DFT results

We ran r²SCAN on La2RhIrGe2 (Pmc21) and found that its avg. Bader vol. (La) is 20.9 Å^3, its avg. Bader vol. (Rh) is 21.6 Å^3, its avg. Bader vol. (Ir) is 24.1 Å^3 and its avg. Bader vol. (Ge) is 18.5 Å^3. When monoclinic Al(OH)2At·2H2O (C2/c, monoclinic) is calculated with r²SCAN+rVV10, the avg. Bader vol. (Al) is 3.2 Å^3, the avg. Bader vol. (O) is 16.8 Å^3, the avg. Bader vol. (H) is 2.6 Å^3 and the avg. Bader vol. (At) is 60.4 Å^3. When monoclinic LaAg3Ga2 (C2/m, monoclinic) is calculated with r²SCAN, the avg. Bader vol. (La) is 24.0 Å^3, the avg. Bader vol. (Ag) is 20.3 Å^3 and the avg. Bader vol. (Ga) is 19.6 Å^3. When monoclinic Ca2Ag (C2/m, monoclinic) is calculated with r²SCAN, the avg. Bader vol. (Ca) is 23.4 Å^3 and the avg. Bader vol. (Ag) is 49.3 Å^3. We ran r²SCAN on Ir2FeAl (P4/mmm) and found that its avg. Bader vol. (Ir) is 20.3 Å^3, its avg. Bader vol. (Fe) is 9.3 Å^3 and its avg. Bader vol. (Al) is 4.2 Å^3. We ran r²SCAN+rVV10 on rhombohedral sodium hexachlorohafnate (R-3, rhombohedral) and found that its avg. Bader vol. (Na) is 9.2 Å^3, its avg. Bader vol. (Hf) is 11.4 Å^3 and its avg. Bader vol. (Cl) is 32.7 Å^3. We ran r²SCAN on rhombohedral SrNbO3 (R-3c, rhombohedral) and found that its avg. Bader vol. (Sr) is 16.4 Å^3, its avg. Bader vol. (Nb) is 9.8 Å^3 and its avg. Bader vol. (O) is 13.1 Å^3. When orthorhombic Na2YMoO4(PO4) (Ibca, orthorhombic) is calculated with r²SCAN, the avg. Bader vol. (Na) is 9.9 Å^3, the avg. Bader vol. (Y) is 11.7 Å^3, the avg. Bader vol. (Mo) is 11.2 Å^3, the avg. Bader vol. (P) is 2.7 Å^3 and the avg. Bader vol. (O) is 17.5 Å^3. We ran r²SCAN on cubic CaLa3Co (Pm-3m, cubic) and found that its avg. Bader vol. (Ca) is 29.4 Å^3, its avg. Bader vol. (La) is 38.8 Å^3 and its avg. Bader vol. (Co) is 28.8 Å^3. We ran r²SCAN on Ti4Ga5Al (P4/m) and found that its avg. Bader vol. (Ti) is 11.8 Å^3, its avg. Bader vol. (Ga) is 18.6 Å^3 and its avg. Bader vol. (Al) is 13.8 Å^3. When orthorhombic Ba7SbSe5 (Cmcm, orthorhombic) is calculated with r²SCAN+rVV10, the avg. Bader vol. (Ba) is 31.0 Å^3, the avg. Bader vol. (Sb) is 62.3 Å^3 and the avg. Bader vol. (Se) is 43.5 Å^3. We ran r²SCAN on orthorhombic Cu6Au5Si (Immm, orthorhombic) and found that its avg. Bader vol. (Cu) is 11.0 Å^3, its avg. Bader vol. (Au) is 18.2 Å^3 and its avg. Bader vol. (Si) is 13.3 Å^3. When HfTi3As2P2 (P3m1) is calculated with r²SCAN, the avg. Bader vol. (Hf) is 13.3 Å^3, the avg. Bader vol. (Ti) is 10.0 Å^3, the avg. Bader vol. (As) is 24.1 Å^3 and the avg. Bader vol. (P) is 21.7 Å^3. We ran r²SCAN on rhombohedral RbBa3SbO6 (R-3c, rhombohedral) and found that its avg. Bader vol. (Rb) is 22.9 Å^3, its avg. Bader vol. (Ba) is 24.7 Å^3, its avg. Bader vol. (Sb) is 9.3 Å^3 and its avg. Bader vol. (O) is 15.2 Å^3. When orthorhombic Y5Ge2Sb2 (Cmce, orthorhombic) is calculated with r²SCAN+rVV10, the avg. Bader vol. (Y) is 17.2 Å^3, the avg. Bader vol. (Ge) is 32.6 Å^3 and the avg. Bader vol. (Sb) is 42.4 Å^3. When tetragonal Y5Ru2Bi (I4/mcm, tetragonal) is calculated with r²SCAN, the avg. Bader vol. (Y) is 19.1 Å^3, the avg. Bader vol. (Ru) is 32.9 Å^3 and the avg. Bader vol. (Bi) is 45.2 Å^3.